{"compound": "Ni6AuZn5", "space_group": "P2/m", "system": "(001) surface, 18.7 Å film", "method": "LDA", "remark": "doubtful: the cell's symmetry or starting geometry may have kept it from a lower structure", "WF [eV]": 5.13}